Computed values

When dissociation of adsorbed NbF4 into NbF3* and F* on Si-terminated NbSi2(10-12) is calculated with rev-vdW-DF2 (remark: this method missed its lab check; the surface itself rearranges), the Ea from the adsorbed reactant is 0.47 eV.